First-principles data

PET-MAD gives the (100) surface of MgNiIr5CdB2 in P2/m an adsorption energy of whole H2O by a learned potential, which relaxed the structures of -0.90 eV.
PET-MAD gives monoclinic Ti$_7$SnO$_{16}$(021) in P2$_1$/m, no. 11 an adsorption energy of whole H2O by a learned potential, which relaxed the structures of -0.94 eV.
PET-MAD gives the (0001) surface of Zr2SnN in P63/mmc an adsorption energy of whole H2O by a learned potential, which relaxed the structures of -0.71 eV.
PET-MAD gives tetragonal TaAg$_6$Al$_2$(001) in I4/mmm, no. 139 an adsorption energy of whole H2O by a learned potential, which relaxed the structures of -0.28 eV.
PET-MAD gives cubic NiPt(111) in Fd$\bar{3}$m, no. 227 an adsorption energy of whole H2O by a learned potential, which relaxed the structures of -0.65 eV.
PET-MAD gives rhombohedral Sm$_{18}$Si$_4$As$_{17}$(0001) in R$\bar{3}$m, no. 166 an adsorption energy of whole H2O by a learned potential, which relaxed the structures of -0.24 eV.
PET-MAD predicts that the (10-10) surface of AuTi3N2 in P63/mmc has an adsorption energy of whole H2O by a learned potential, which relaxed the structures of -1.21 eV.
PET-MAD gives orthorhombic Pd$_{13}$Tl$_2$(001) in Fmmm, no. 69 an adsorption energy of whole H2O by a learned potential, which relaxed the structures of -0.47 eV.
PET-MAD predicts that monoclinic Cu$_4$Be(11$\bar{2}$) in P2$_1$/m, no. 11 has an adsorption energy of whole H2O by a learned potential, which relaxed the structures of -0.52 eV.